Relaxed structures from a DFT study of these cases:
- C on O's site with added H near the interface of amorphous Al2O3 on amorphous InGaZn4O7
- C on O's site near the interface of amorphous Al2O3 on amorphous InGaZn4O7

They can include metastable forms and reference structures, such as a clean host or a free molecule. Learned potentials proposed many of the starting structures, and made any amorphous part.

A periodic cell (Al52CGa11HIn11O154Zn44, charge +1), relaxed in r2SCAN:
274
Lattice="11 0 0 0 11 0 0 0 25.5228" pbc="T T T"
Al 3.65 1.352 0.034
Zn 0.57 1.359 0.103
O 5.589 3.971 0.145
Zn 3.578 4.44 0.063
Al 10.667 4.613 0.329
O 8.547 7.649 0.349
Zn 2.238 6.977 0.387
Zn 5.094 8.63 0.388
Ga 6.69 0.506 0.538
In 7.369 5.727 0.516
Zn 10.539 7.935 0.481
O 7.03 9.724 0.631
O 3.226 8.86 0.763
Zn 8.651 2.435 1.364
O 6.011 7.181 1.433
O 2.986 5.623 1.458
O 10.447 1.631 1.735
O 4.038 1.844 1.692
O 7.817 4.162 2.023
O 6.93 1.464 2.116
O 10.804 4.535 2.121
O 0.895 7.642 2.094
In 5.737 3.231 2.244
In 7.718 8.462 2.224
Zn 4.449 6.525 2.436
Zn 2.417 8.925 2.583
Zn 10.781 10.928 2.582
Zn 1.321 5.737 2.653
O 9.596 9.432 2.831
O 1.723 10.708 2.973
Ga 3.119 0.975 3.052
Zn 0.366 2.782 3.109
O 4.923 4.851 3.282
O 8.255 6.952 3.586
Zn 10.603 7.891 3.615
O 3.821 7.982 3.589
In 9.033 4.907 3.68
O 7.022 9.835 3.659
Zn 6.3 0.713 3.837
O 2.194 2.439 3.758
O 4.405 10.943 3.88
O 5.338 2.439 4.395
O 2.177 5.471 4.421
Zn 5.293 9.058 4.404
Ga 8.745 10.332 4.479
O 10.403 0.348 4.59
In 3.52 3.806 4.649
O 10.326 3.365 4.691
O 10.457 6.202 4.65
Zn 5.914 5.652 4.77
O 1.007 8.5 4.933
Zn 2.65 7.332 5.042
Zn 1.128 10.446 5.003
O 7.527 4.61 5.105
O 7.798 0.787 5.387
O 6.177 7.431 5.359
Ga 8.055 7.365 5.486
In 0.575 4.813 5.689
O 9 9 5.663
Zn 4.392 0.491 5.781
Zn 9.632 1.787 5.767
In 6.46 3.163 6.131
O 4.753 4.615 6.11
O 2.512 0.178 6.198
O 5.375 9.83 6.272
O 1.911 3.463 6.618
In 10.786 7.916 6.623
O 3.334 7.751 6.794
Zn 6.867 10.918 6.932
H 8.672 3.938 7.03
Zn 1.563 1.571 7.056
O 8.629 2.966 7.149
Zn 5.284 8.044 7.053
O 5.527 1.539 7.168
C 8.877 6.968 7.264
O 0.873 6.011 7.445
Zn 2.826 9.577 7.447
O 10.729 1.246 7.526
O 0.942 9.216 7.717
O 8.917 5.678 7.88
Zn 4.725 5.098 7.966
O 6.393 4.103 8.269
Zn 2.478 6.855 8.264
Ga 1.972 3.856 8.453
O 5.556 6.82 8.5
Zn 4.176 1.138 8.584
Zn 0.126 10.653 8.627
Zn 9.946 2.596 8.656
In 8.306 8.559 8.723
O 7.202 10.374 8.742
O 2.529 2.121 8.888
Zn 6.742 2.385 8.937
Zn 7.244 5.704 8.933
Zn 10.558 5.75 8.911
O 3.942 10.244 8.915
O 3.162 5.056 9.134
O 0.296 3.894 9.331
O 9.629 9.917 9.699
O 8.471 2.094 9.91
O 5.505 1.397 10.03
O 2.536 7.627 9.982
Zn 5.73 10.314 10.183
O 1.258 10.93 10.216
O 7.566 7.137 10.272
Zn 5.523 7.34 10.371
Ga 8.518 0.22 10.495
O 10.559 6.827 10.471
In 2.897 9.599 10.698
In 2.114 1.678 10.988
Ga 1.198 7.22 11.148
Zn 3.497 5.087 11.221
O 4.834 8.882 11.29
Ga 8.27 3.255 11.405
O 6.523 3.755 11.392
Zn 0.335 4.394 11.353
Zn 10.806 9.986 11.382
Ga 5.255 2.379 11.534
O 7.148 10.617 11.491
O 3.611 3.173 11.582
O 9.424 4.634 11.606
Zn 8.933 7.12 11.646
O 9.855 0.604 11.761
O 3.456 0.31 11.883
O 4.992 6.137 11.893
O 1.209 8.819 12.039
O 1.722 5.665 12.066
O 0.728 2.682 12.164
O 9.395 8.763 12.632
Zn 6.464 5.254 12.765
O 8.377 2.382 13.04
Zn 4.767 7.816 12.995
Zn 7.737 9.687 13.034
Ga 10.193 1.877 13.053
O 5.514 1.595 13.269
Al 4.012 0.476 13.52
O 8.049 6.249 13.468
Zn 9.668 5.214 13.596
Zn 0.007 8.576 13.664
O 3.005 7.474 13.835
Al 1.968 6.017 13.99
Zn 1.522 2.667 14.135
O 0.155 6.632 14.099
O 6.393 8.334 14.085
Zn 4.261 3.194 14.152
O 2.718 4.388 14.231
O 0.177 1.113 14.321
Ga 7.007 2.322 14.255
O 10.47 3.679 14.334
O 6.202 4.055 14.341
O 3.094 1.594 14.415
O 4.213 9.912 14.373
O 7.196 10.684 14.642
Al 7.628 7.282 14.902
O 1.233 9.549 14.857
Al 2.85 8.826 14.95
Al 5.799 9.743 15.263
Al 0.358 10.943 15.545
O 9.134 7.773 15.777
O 7.759 1.868 15.868
O 1.706 5.988 15.885
Al 8.118 0.163 16.044
O 4.31 5.692 15.994
Al 0.061 6.726 15.953
O 9.694 10.386 15.975
Al 10.699 3.762 16.069
Al 2.875 4.481 16.119
Al 5.874 4.775 16.055
O 4.614 3.233 16.169
O 1.436 3.25 16.229
O 6.829 6.37 16.16
O 10.049 5.392 16.532
O 5.311 0.138 16.573
O 3.183 8.339 16.6
O 6.413 8.894 16.697
O 0.882 0.532 17.032
O 7.349 4.158 17.022
Al 9.729 8.928 16.985
Al 4.83 1.77 17.128
O 0.32 8.147 17.07
O 9.819 2.868 17.244
Al 3.544 6.499 17.427
Al 1.6 1.99 17.497
Al 8.547 5.338 17.537
Al 7.931 2.541 17.58
Al 6.437 7.441 17.77
Al 1.903 8.613 17.835
O 7.719 10.986 17.779
O 3.264 1.526 17.936
O 3.011 4.747 17.893
Al 6.065 10.227 17.992
O 6.148 2.312 18.245
O 5.063 6.501 18.414
O 7.806 6.602 18.536
O 2.444 7.185 18.648
O 9.476 9.414 18.678
O 2.192 10.021 18.826
O 1.083 2.927 18.904
O 8.784 1.891 19.12
Al 10.198 3.059 19.103
O 9.177 4.567 19.098
O 5.946 8.789 19.062
Al 3.304 0.326 19.241
O 5.063 0.101 19.34
Al 8.928 0.125 19.265
Al 2.478 4.17 19.439
Al 5.719 3.107 19.739
O 3.913 3.127 20.075
O 6.461 4.694 20.072
O 1.144 5.273 20.083
Al 8.191 5.62 20.149
Al 5.205 5.941 20.089
Al 9.998 8.505 20.084
O 0.724 8.392 20.161
O 10.673 0.228 20.278
Al 2.032 6.949 20.347
Al 1.184 10.124 20.43
O 9.315 7.001 20.475
O 3.58 5.607 20.643
Al 5.025 8.663 20.571
O 7.745 10.796 20.586
O 2.444 0.412 20.798
Al 6.09 0.349 20.865
O 10.543 3.004 20.951
O 3.298 8.361 20.983
O 5.849 2.064 21.157
O 5.868 7.184 21.188
Al 0.588 4.331 21.431
Al 10.749 1.404 21.687
O 9.511 9.179 21.676
O 5.308 9.983 21.684
Al 4.171 2.637 21.829
O 8.384 5.53 22.018
O 2.215 3.73 22.057
O 1.834 6.645 22.147
Al 9.031 7.279 22.208
Al 8.388 10.462 22.265
O 0.955 10.058 22.381
Al 3.294 5.358 22.505
Al 2.352 0.31 22.599
O 9.25 1.092 22.555
O 3.941 1.162 22.802
O 4.692 4.08 22.779
Al 2.966 8.087 22.754
O 6.844 0.32 23.02
O 1.068 1.609 22.972
O 10.807 4.81 22.958
Al 5.967 7.248 23.065
O 7.659 7.892 23.084
O 4.208 6.856 23.157
Al 8.982 4.552 23.311
O 10.436 7.488 23.294
O 7.559 3.36 23.362
Al 10.614 9.302 23.394
Al 5.09 10.568 23.409
O 3.274 9.846 23.496
Al 7.91 1.649 23.559
Al 0.826 6.365 23.665
Al 1.678 3.286 23.794
Al 6.032 4.186 23.912
O 8.957 9.91 23.949
O 2.293 5.106 24.088
O 6.489 5.857 24.112
O 5.782 8.868 24.122
O 1.935 7.876 24.236
Al 7.72 8.84 24.635
O 3.058 2.774 24.798
Al 2.131 9.579 25.008
O 5.09 0.418 25.1
O 0.413 3.208 25.096
O 9.057 4.738 25.09
O 0.302 9.555 25.11
O 8.038 1.498 25.285
O 0.339 6.173 25.431
O 2.196 0.338 25.479

A periodic cell (Al52CGa11HIn11O154Zn44, net moment 1 μB), relaxed in r2SCAN:
274
Lattice="11 0 0 0 11 0 0 0 25.5228" pbc="T T T"
Al 3.614 1.347 0.004
Zn 0.545 1.345 0.084
Zn 3.568 4.42 0.056
O 8.542 7.72 0.119
O 5.545 3.953 0.167
Al 10.67 4.587 0.351
Zn 5.086 8.602 0.353
Ga 6.626 0.449 0.487
Zn 2.202 6.992 0.463
Zn 10.468 7.896 0.467
In 7.481 5.739 0.626
O 6.992 9.685 0.56
O 3.22 8.861 0.785
Zn 8.598 2.225 1.407
O 5.949 7.168 1.39
O 2.997 5.59 1.47
O 10.434 1.521 1.717
O 3.945 1.849 1.665
O 6.82 1.312 2.084
O 7.748 3.859 2.066
O 10.875 4.438 2.135
In 7.736 8.349 2.093
O 0.977 7.582 2.168
In 5.68 3.146 2.276
O 8.542 6.436 2.388
Zn 4.489 6.46 2.449
Zn 10.766 10.791 2.512
Zn 1.382 5.651 2.659
Zn 2.554 8.889 2.664
O 9.608 9.267 2.794
O 1.707 10.646 2.934
Ga 3.086 0.954 3.044
Zn 0.341 2.671 3.131
O 4.885 4.81 3.376
In 9.034 4.759 3.5
Zn 10.649 7.771 3.625
O 7.024 9.625 3.555
O 3.872 7.85 3.715
Zn 6.219 0.533 3.781
O 2.159 2.382 3.819
O 4.336 10.851 3.791
O 5.324 2.402 4.341
Ga 8.707 10.159 4.392
O 10.351 0.242 4.509
O 1.926 5.443 4.533
Zn 5.495 8.729 4.501
O 10.224 3.287 4.638
In 3.392 3.821 4.747
O 9.892 6.303 4.823
Zn 5.908 5.524 4.88
Zn 1.064 10.398 4.919
O 6.724 7.172 4.964
O 0.964 8.435 5.006
O 7.756 0.63 5.13
Zn 2.616 7.281 5.159
O 7.678 4.395 5.284
Zn 4.282 0.225 5.703
Zn 9.474 1.64 5.679
O 9.083 8.897 5.659
Ga 8.352 7.171 5.756
In 0.255 4.803 5.869
H 8.309 4.497 6.051
O 5.527 9.763 6.131
O 2.375 0.136 6.156
In 6.328 2.927 6.166
O 4.774 4.547 6.16
O 1.898 3.565 6.638
O 3.361 7.891 6.848
In 10.792 8.061 6.778
Zn 6.903 0.063 6.949
Zn 1.551 1.67 6.904
O 5.169 1.394 7.006
O 7.894 1.947 7.34
O 9.674 4.472 7.298
O 0.878 6.279 7.347
O 10.696 1.43 7.389
Zn 2.587 9.606 7.452
C 8.87 7.066 7.664
Zn 5.202 8.66 7.664
O 0.758 9.401 7.925
Zn 4.856 5.174 8.004
Zn 9.617 2.813 8.249
Zn 2.552 6.832 8.241
O 6.577 4.285 8.269
Ga 2.015 3.853 8.502
Zn 7.399 6.021 8.542
O 5.554 6.949 8.512
Zn 4.163 1.103 8.6
O 6.801 9.861 8.557
Zn 0.06 0 8.66
Zn 10.387 5.733 8.681
O 3.907 10.166 8.826
O 2.527 2.108 8.905
Zn 6.914 2.528 8.954
O 3.248 5.075 9.1
In 8.423 8.666 9.105
O 0.438 4.096 9.419
O 9.523 10.321 9.739
O 5.616 1.477 9.949
O 2.576 7.635 9.963
O 8.666 2.323 10.069
O 10.532 6.936 10.25
Zn 5.821 10.36 10.234
O 1.231 0.012 10.261
O 7.554 7.21 10.405
Zn 5.57 7.329 10.42
In 2.898 9.62 10.665
Ga 8.649 0.575 10.833
In 2.12 1.754 11.007
Ga 1.152 7.239 11.023
Zn 3.478 5.163 11.186
Zn 0.385 4.451 11.329
O 4.859 8.947 11.275
Ga 8.327 3.547 11.446
O 6.544 3.876 11.411
Zn 10.823 10.04 11.376
Ga 5.314 2.462 11.462
O 7.221 10.725 11.512
O 3.658 3.237 11.569
O 9.502 4.894 11.717
Zn 9.007 7.003 11.651
O 3.513 0.36 11.805
O 4.948 6.197 11.943
O 1.205 8.819 11.973
O 9.919 0.565 12.14
O 1.718 5.764 12.076
O 0.742 2.753 12.215
O 9.425 8.721 12.576
Zn 6.431 5.352 12.809
O 8.412 2.533 13.013
Zn 4.753 7.905 12.987
Zn 7.79 9.67 13.026
O 5.578 1.645 13.196
Ga 10.23 2.05 13.208
Al 4.084 0.528 13.442
O 8.013 6.276 13.565
Zn 0.044 8.616 13.63
Zn 9.686 5.357 13.727
O 3.015 7.551 13.861
Al 2.006 6.083 13.995
Zn 4.293 3.263 14.095
O 6.387 8.385 14.082
Ga 7.033 2.387 14.219
Zn 1.602 2.721 14.152
O 2.731 4.441 14.237
O 0.2 6.702 14.177
O 3.168 1.643 14.341
O 6.188 4.094 14.349
O 4.234 9.98 14.341
O 10.455 3.77 14.371
O 0.215 1.301 14.497
O 7.223 10.707 14.62
O 1.246 9.645 14.81
Al 7.59 7.342 14.949
Al 2.86 8.919 14.95
Al 5.809 9.798 15.254
Al 0.38 0.002 15.577
O 7.783 1.911 15.833
O 9.082 7.83 15.815
O 1.78 6.027 15.94
Al 8.136 0.204 16.018
O 4.324 5.718 16.004
Al 0.149 6.751 16.015
O 9.716 10.434 15.961
Al 10.734 3.794 16.096
Al 2.929 4.476 16.141
Al 5.883 4.811 16.064
O 1.468 3.277 16.25
O 4.591 3.265 16.16
O 6.8 6.413 16.194
O 5.326 0.183 16.556
O 10.094 5.44 16.57
O 3.181 8.421 16.597
O 6.393 8.93 16.691
O 7.38 4.195 16.993
Al 9.733 8.976 16.972
O 0.909 0.528 17.089
Al 4.83 1.804 17.119
O 0.338 8.215 17.056
O 9.838 2.894 17.248
Al 3.515 6.515 17.416
Al 1.606 2.011 17.525
Al 8.557 5.386 17.544
Al 7.947 2.577 17.561
O 7.733 0.017 17.75
Al 6.418 7.478 17.78
Al 1.92 8.668 17.845
O 3.275 1.552 17.941
O 3.038 4.753 17.921
Al 6.072 10.268 17.987
O 6.159 2.358 18.215
O 5.035 6.547 18.419
O 7.786 6.628 18.551
O 2.422 7.21 18.633
O 9.481 9.439 18.668
O 1.086 2.953 18.921
O 2.231 10.048 18.855
O 8.782 1.918 19.107
Al 10.198 3.089 19.109
O 9.164 4.59 19.093
O 5.941 8.827 19.057
O 5.088 0.161 19.331
Al 8.938 0.152 19.25
Al 3.325 0.369 19.268
Al 2.495 4.201 19.483
Al 5.729 3.107 19.733
O 3.927 3.111 20.095
O 6.451 4.701 20.053
O 1.121 5.308 20.072
Al 5.184 5.936 20.072
O 0.728 8.423 20.141
Al 10.001 8.511 20.063
Al 8.177 5.637 20.154
O 10.672 0.266 20.264
Al 2.017 6.973 20.342
Al 1.179 10.156 20.433
O 9.338 6.999 20.461
O 3.56 5.584 20.625
Al 5.015 8.65 20.559
O 7.749 10.8 20.554
O 2.434 0.44 20.808
Al 6.106 0.353 20.886
O 10.526 3.044 20.947
O 3.293 8.336 20.982
O 5.889 2.079 21.157
O 5.848 7.168 21.165
Al 0.559 4.381 21.433
O 9.53 9.192 21.642
O 5.272 9.989 21.647
Al 10.735 1.442 21.676
Al 4.227 2.631 21.845
O 2.182 3.767 22.039
O 8.376 5.549 22.018
O 1.825 6.648 22.149
Al 9.037 7.297 22.19
Al 8.402 10.473 22.225
O 0.937 10.079 22.38
O 9.222 1.127 22.516
Al 3.279 5.343 22.507
Al 2.334 0.322 22.609
O 3.943 1.151 22.781
O 4.699 4.085 22.797
Al 2.97 8.065 22.763
O 6.822 0.316 22.962
O 1.05 1.629 22.953
O 10.782 4.829 22.971
O 7.627 7.961 22.965
O 4.212 6.824 23.144
Al 5.973 7.226 23.055
Al 8.948 4.579 23.341
O 10.44 7.498 23.281
O 7.54 3.374 23.379
Al 10.61 9.31 23.395
Al 5.054 10.543 23.378
Al 7.878 1.655 23.535
O 3.251 9.829 23.479
Al 0.825 6.367 23.687
Al 1.656 3.294 23.777
O 8.96 9.949 23.896
Al 6.029 4.219 23.97
O 2.274 5.101 24.09
O 6.544 5.877 24.148
O 5.743 8.858 24.065
O 1.95 7.85 24.258
Al 7.697 8.873 24.542
O 3.045 2.765 24.75
Al 2.12 9.557 25.018
O 5.035 0.395 25.058
O 0.409 3.195 25.092
O 9.064 4.708 25.119
O 0.29 9.522 25.121
O 7.988 1.44 25.252
O 2.166 0.33 25.414
O 0.328 6.164 25.457

A periodic cell (Al52CGa11HIn11O154Zn44, charge +3), relaxed in r2SCAN:
274
Lattice="11 0 0 0 11 0 0 0 25.5228" pbc="T T T"
O 2.204 0.304 0.042
Al 3.642 1.335 0.033
Zn 0.562 1.326 0.104
Zn 3.635 4.335 0.081
Zn 2.451 6.793 0.114
O 5.643 3.965 0.165
Al 10.67 4.604 0.327
O 8.559 7.654 0.261
Zn 5.058 8.585 0.34
Zn 10.585 7.891 0.41
Ga 6.683 0.534 0.481
In 7.357 5.708 0.506
O 7.042 9.761 0.567
O 3.192 8.756 0.746
Zn 8.67 2.389 1.396
O 3.045 5.587 1.436
O 6.011 7.165 1.39
O 4.026 1.909 1.677
O 10.463 1.609 1.784
In 7.767 8.519 2.044
O 6.935 1.389 2.127
O 7.817 4.108 2.093
O 10.806 4.551 2.14
O 0.736 7.612 2.129
In 5.748 3.182 2.286
Zn 4.507 6.471 2.42
Zn 1.386 5.767 2.542
Zn 2.298 8.821 2.526
Zn 10.856 10.933 2.668
Ga 3.088 0.944 2.983
O 9.524 9.538 2.955
O 1.746 10.641 3.01
Zn 0.374 2.777 3.136
O 8.327 6.932 3.346
O 4.977 4.83 3.382
In 9.107 4.92 3.615
Zn 10.527 7.798 3.644
O 3.72 7.86 3.56
O 2.204 2.416 3.744
O 4.486 10.953 3.673
Zn 6.374 0.556 3.792
O 6.883 9.289 3.795
Zn 4.942 9.106 4.335
O 2.116 5.438 4.38
O 5.382 2.378 4.491
Ga 8.964 10.33 4.614
O 10.284 3.364 4.707
In 3.483 3.778 4.691
O 10.499 0.376 4.752
Ga 7.677 7.872 4.846
Zn 5.78 5.639 4.948
O 10.243 6.224 4.923
O 0.983 8.425 4.88
Zn 2.621 7.273 5.091
O 7.605 4.64 5.222
Zn 1.157 10.361 5.218
O 7.713 0.535 5.264
Zn 4.457 0.692 5.599
In 0.552 4.821 5.691
O 8.977 8.843 5.707
O 6.324 7.2 5.786
Zn 9.639 1.811 5.895
H 8.063 5.06 5.97
O 2.64 0.324 6.084
O 5.111 9.831 6.118
In 6.485 3.084 6.25
O 4.748 4.496 6.193
O 1.947 3.534 6.612
In 10.838 7.951 6.628
O 3.377 7.78 6.79
Zn 6.718 10.772 6.847
Zn 1.651 1.616 6.993
O 5.538 1.439 7.184
O 8.339 2.5 7.259
Zn 5.398 8.213 7.279
O 0.935 9.598 7.325
Zn 2.971 9.673 7.312
O 0.927 6.094 7.395
O 10.844 1.448 7.534
O 8.786 6.105 7.933
Zn 4.733 5.032 8.046
C 9.175 7.316 7.977
O 6.435 4.102 8.345
Zn 2.631 6.845 8.261
O 6.63 9.634 8.391
Ga 1.96 3.851 8.468
Zn 4.235 1.206 8.617
Zn 9.858 2.706 8.583
O 5.441 6.779 8.618
Zn 0.176 10.793 8.592
Zn 6.998 2.316 8.839
O 2.555 2.147 8.908
Zn 10.768 5.866 8.921
O 3.846 10.332 8.935
Zn 7.115 5.704 9.122
O 3.126 5.062 9.171
O 0.249 3.991 9.296
In 8.201 8.737 9.4
O 9.583 10.314 9.629
O 2.43 7.707 9.918
O 5.72 1.386 9.999
O 8.624 2.223 10.112
Zn 5.644 10.278 10.081
O 1.184 10.975 10.268
O 10.528 6.995 10.397
O 7.443 7.017 10.509
Zn 5.377 7.316 10.456
In 2.847 9.633 10.703
Ga 8.64 0.453 10.783
In 2.131 1.701 11.005
O 7.344 10.209 11.137
Ga 1.173 7.263 11.162
Zn 3.453 5.074 11.274
O 4.779 8.917 11.312
O 6.529 3.89 11.384
Zn 0.341 4.396 11.392
Zn 10.8 10.017 11.416
Ga 5.339 2.435 11.456
O 3.665 3.167 11.54
Ga 8.29 3.486 11.478
O 9.474 4.84 11.679
O 3.498 0.339 11.821
Zn 8.957 6.934 11.751
O 4.886 6.151 11.991
O 0.675 2.666 12.134
O 1.683 5.699 12.061
O 1.212 8.85 12.062
O 9.768 0.456 12.2
O 9.41 8.674 12.572
Zn 6.404 5.335 12.826
O 8.391 2.5 13.032
Zn 4.723 7.868 13.04
Zn 7.755 9.612 12.996
O 5.622 1.559 13.147
Ga 10.2 1.973 13.208
Al 4.097 0.492 13.446
O 8.016 6.223 13.572
Zn 10.988 8.59 13.69
Zn 9.667 5.277 13.772
O 2.97 7.506 13.857
Al 1.973 6.039 14.037
Zn 4.291 3.249 14.121
O 6.388 8.337 14.07
Ga 7.007 2.342 14.235
Zn 1.596 2.659 14.17
O 2.703 4.395 14.219
O 0.167 6.651 14.152
O 3.202 1.631 14.334
O 6.165 4.051 14.338
O 4.223 9.931 14.334
O 0.263 1.202 14.417
O 10.47 3.685 14.354
O 7.211 10.673 14.569
O 1.222 9.585 14.85
Al 7.593 7.306 14.96
Al 2.839 8.875 14.953
Al 5.803 9.759 15.243
Al 0.363 10.962 15.58
O 7.771 1.865 15.827
O 9.11 7.784 15.798
O 1.728 5.978 15.925
O 9.695 10.39 15.94
Al 8.115 0.156 15.999
O 4.303 5.69 15.983
Al 0.096 6.723 16.007
Al 10.725 3.748 16.095
Al 2.905 4.452 16.141
Al 5.866 4.775 16.074
O 1.46 3.234 16.242
O 4.593 3.241 16.17
O 6.793 6.373 16.188
O 5.334 0.147 16.536
O 10.057 5.385 16.528
O 3.183 8.371 16.593
O 6.439 8.902 16.67
O 7.363 4.146 16.996
Al 9.727 8.945 16.978
O 0.868 0.511 17.088
Al 4.828 1.769 17.115
O 0.323 8.167 17.071
O 9.827 2.85 17.246
Al 3.531 6.496 17.415
Al 1.595 1.976 17.525
Al 8.548 5.331 17.541
Al 7.936 2.522 17.564
O 7.733 0.008 17.745
Al 6.432 7.446 17.773
Al 1.91 8.627 17.836
O 3.268 1.517 17.925
O 3.034 4.737 17.908
Al 6.083 10.235 17.969
O 6.149 2.314 18.224
O 5.048 6.515 18.409
O 7.798 6.593 18.536
O 2.431 7.181 18.631
O 9.473 9.425 18.669
O 2.213 10.02 18.835
O 1.083 2.927 18.918
O 5.953 8.799 19.042
O 8.775 1.897 19.123
Al 10.193 3.057 19.111
O 9.178 4.566 19.094
Al 3.315 0.331 19.241
O 5.075 0.108 19.312
Al 8.94 0.134 19.254
Al 2.485 4.168 19.453
Al 5.726 3.1 19.727
O 3.918 3.108 20.086
O 6.455 4.689 20.063
O 1.135 5.272 20.07
Al 8.187 5.618 20.142
Al 5.193 5.931 20.072
O 0.725 8.394 20.144
Al 9.999 8.503 20.064
O 10.678 0.236 20.271
Al 2.015 6.943 20.327
Al 1.186 10.128 20.416
O 9.32 6.998 20.459
Al 5.021 8.66 20.547
O 3.573 5.59 20.639
O 7.749 10.793 20.57
Al 6.095 0.34 20.83
O 2.446 0.423 20.792
O 10.537 3.011 20.96
O 3.293 8.355 20.966
O 5.872 2.054 21.148
O 5.844 7.176 21.172
Al 0.578 4.343 21.426
Al 10.754 1.407 21.68
O 9.523 9.179 21.659
O 5.307 9.985 21.663
Al 4.21 2.616 21.826
O 8.384 5.537 22.014
O 2.191 3.752 22.075
O 1.82 6.628 22.133
Al 9.021 7.288 22.183
Al 8.394 10.466 22.242
O 0.965 10.047 22.364
O 9.253 1.094 22.543
Al 3.289 5.349 22.497
Al 2.356 0.304 22.583
Al 2.946 8.096 22.722
O 3.954 1.146 22.795
O 4.692 4.067 22.788
O 6.85 0.313 23.038
O 1.071 1.596 22.984
O 10.803 4.81 22.971
Al 5.952 7.246 23.037
O 7.634 7.915 23.023
O 4.188 6.865 23.164
Al 8.976 4.562 23.311
O 10.408 7.487 23.299
O 7.568 3.364 23.356
Al 10.614 9.307 23.37
Al 5.084 10.574 23.386
Al 7.92 1.652 23.546
O 3.268 9.848 23.505
Al 0.788 6.361 23.629
Al 1.667 3.273 23.791
Al 6.046 4.186 23.898
O 8.964 9.918 23.923
O 2.329 5.117 24.115
O 6.486 5.861 24.096
O 5.774 8.865 24.107
O 1.896 7.887 24.188
Al 7.709 8.852 24.563
O 3.051 2.739 24.771
Al 2.12 9.557 25.012
O 5.076 0.413 25.098
O 0.417 3.189 25.119
O 9.052 4.739 25.108
O 0.295 9.564 25.099
O 8.045 1.532 25.285
O 0.382 6.143 25.421
